{"compound": "the transition state of the gas-phase protolysis WH(CH3)5 + H2 → WH2(CH3)4 + CH4", "system": "singlet path", "method": "ωB97X-D3(BJ)", "W-C distance (breaking bond) [angstrom]": 2.34, "Mayer bond order (MBO) of the W–C bond being broken": 0.75, "scissile H–H bond length [angstrom]": 0.93, "MBO of the breaking H–H bond": 0.43, "W-H distance (forming bond) [angstrom]": 1.83, "Mayer's bond order for the nascent tungsten-hydrogen bond": 0.49}